First-principles data

With HSE06 (relaxed in HSE06), we obtain for amorphous indium gallium zinc oxide (In:Ga:Zn = 1:4:1 in atomic ratio) with interstitial oxygen (at a site where it rests at charge 0 as a peroxide ion, with O bonded to Ga at 2.06 Å, In at 2.26 Å, Zn at 2.29 Å, and O bonded to Ga at 1.97 Å, In at 2.17 Å, Fermi level at the conduction band minimum, against ½O2) (remark: a learned potential made the glass; not checked against measurements, and a related check on crystals missed; one site in one model) a defect formation energy, q = -2 of -1.32 eV.

Calculations on interstitial H near the interface of amorphous HfO2 on monolayer WS2 (0.4 Å into the monolayer WS2 from interface 1, bonded to 1 O at charge +1, bonded to 1 Hf at charge -1, Fermi level at the VBM of monolayer WS2, against H2 molecules) with HISS (remark: one site in one model; its depth differs with its charge; not checked against measurements) yield a formation energy (q = -1) of 2.60 eV.

Calculations on BH2 adsorbed on Mo(321) with an F precoverage of 10.8 nm⁻² (1.11 nm² cell) with RPBE//rev-vdW-DF2 (remark: the same calculation in rev-vdW-DF2 missed its lab check on clean surfaces) yield a formation energy w.r.t. BH3(g) + H2(g) of -0.95 eV and an adsorption energy penalty vs. the clean surface (positive = weaker binding) of 1.36 eV.

With HSE, we obtain for a silicon monovacancy near the interface of Si4O5N2 with the (001) face of silicon (7.7 Å into the Si from interface 1, at a site bonded to 4 Si, Fermi level at the VBM of Si, against Si) (remark: one site in one model; a broken-symmetry spin state; not checked against measurements) a formation energy (q = 0) of 3.94 eV.

With HSE, we obtain for Zr_Si near the o-phase Hf0.5Zr0.5O2(100)/amorphous SiO2 heterointerface (1.5 Å into the amorphous SiO2 from interface 1, at a site bonded to 4 O, Fermi level at the VBM of orthorhombic Hf0.5Zr0.5O2, against hcp Zr and Si) (remark: one site in one model; a hybrid's energy for a metal is a doubtful reference; not checked against measurements) a formation energy (q = 0) of -1.05 eV, a formation energy (q = -1) of 4.31 eV and a formation energy (q = -2) of 10.06 eV.

With optB88-vdW//rev-vdW-DF2, we obtain for Ni(CO)3 adsorbed on Si-terminated NiSi2(111) precovered with 15.6 Ni per nm² (1.15 nm² cell) (remark: the same calculation in rev-vdW-DF2 missed its lab check on clean surfaces) a formation energy referenced to solid Ni and gas-phase CH4, H2O and H2 of 2.98 eV.

With RPBE//rev-vdW-DF2, we obtain for the cyclic adsorbate cyclo[C(O)CCH2CHCCCH2CH2] on an Ir(100) slab (remark: the same calculation in rev-vdW-DF2 missed its lab check) a formation energy taking H2O(g), CH4(g) and H2(g) as reference states of 9.96 eV.

Calculations on CH3C(CH2)NCHCHNC(CH3)CH3 adsorbed on Al-terminated NiAl(100) with r²SCAN+rVV10//rev-vdW-DF2 (remark: the same calculation in rev-vdW-DF2 missed its lab check) yield a formation energy taking CH4(g), NH3(g) and H2(g) as reference states of 5.82 eV.

Calculations on a-HfO2/a-Al2O3 interface with a nearby oxygen vacancy (0.1 Å into the amorphous Al2O3 from interface 1, at a site bonded to 1 Al + 2 Hf, Fermi level at the VBM of amorphous HfO2, against O2 molecules) with HISS (remark: one site in one model; not checked against measurements) yield a formation energy (q = 0) of 7.16 eV, a formation energy (q = -1) of 12.66 eV and a formation energy (q = -2) of 18.93 eV.

With r²SCAN, we obtain for O-site N in amorphous Ga-Zn mixed oxide ([Ga]:[Zn] = 2:1) (at an O site originally bonded to Ga at 1.80 Å, Ga at 1.84 Å, Zn at 2.13 Å, Fermi level at the conduction band minimum, against ½N2 and ½O2) (remark: a learned potential made the glass; not checked against measurements, and a related check on crystals missed; a single hole may be bound too weakly; one site in one model; includes a lasting rearrangement of the glass) a defect formation energy, q = 0 of 4.27 eV.

Calculations on Ga_i near the a-Al2O3/a-InGaZn4O7 interface (0.2 Å into the amorphous Al2O3 from interface 1, bonded to 4 O at charge +3, bonded to 3 O + 2 Zn at charge +1, Fermi level at the VBM of amorphous InGaZn4O7, against α-Ga) with r²SCAN (remark: one site in one model; includes a wider rearrangement of the stack; the defect moves or rebonds away from this site; not converged with the cell's size; its depth differs with its charge; not checked against measurements) yield a formation energy (q = +3) of -4.13 eV.

Calculations on SiH3SiH2SiH2 adsorbed at 4.0 N(CH3)2 nm⁻² precoverage on the Si-terminated tetragonal WSi2(112) surface (1.24 nm² cell) with r²SCAN+rVV10//rev-vdW-DF2 (remark: the same calculation in rev-vdW-DF2 missed its lab check on clean surfaces) yield a formation energy w.r.t. SiH4(g) + H2(g) of -0.47 eV and an adsorption energy penalty vs. the clean surface (positive = weaker binding) of 0.63 eV.

With optB88-vdW//rev-vdW-DF2, we obtain for OH adsorbed on Si-terminated NbSi2(10-12) precovered with 13.7 O per nm² (1.53 nm² cell) (remark: the same calculation in rev-vdW-DF2 missed its lab check on clean surfaces; the surface itself rearranges; the layer has a lower arrangement that the search missed; may include a further rebuilding of the surface) a formation energy w.r.t. H2O(g) + H2(g) of -2.74 eV.

With HISS, we obtain for an O vacancy near the interface of Si2N2O on Si(001) (0.3 Å into the amorphous Si2N2O from interface 1, at a site bonded to 2 Si, Fermi level at the VBM of Si, against O2 molecules) (remark: one site in one model; not converged with the cell's size; not checked against measurements) a formation energy (q = +2) of 4.87 eV.

With RPBE on r²SCAN geometries, we obtain for a neutral vacancy on the aluminum sublattice in PtAl2 (platinum dialuminide) (space group No. 225) (rich limits set by the pure elements or spontaneous vacancies, ignoring other compounds) (remark: not checked against measurements) an E_f (Pt-rich) of 0.80 eV and an E_f (Al-rich) of 2.12 eV.

Calculations on SiH3SiHSiH3 adsorbed on a silicon-terminated TaSi2(10-12) slab precovered with 15.7 fluorine atoms per nm² (1.53 nm² cell) with RPBE//rev-vdW-DF2 (remark: the same calculation in rev-vdW-DF2 missed its lab check on clean surfaces; the surface itself rearranges; the layer rearranges into a lower form than its reference; the search may have missed a lower arrangement of the layer; may include a further rebuilding of the surface) yield a formation energy w.r.t. SiH4(g) + H2(g) of 0.86 eV.